Calculated properties

Mg3La4 in Cmmm, no. 65, neutral missing Mg atom (site 1 of 2), 28-site supercell
functional: r2SCAN meta-GGA
mean radial shift ⟨Δr⟩ of the defect's first neighbours (negative if inward): -0.088 Å
maximum atomic displacement in the host lattice: 0.252 Å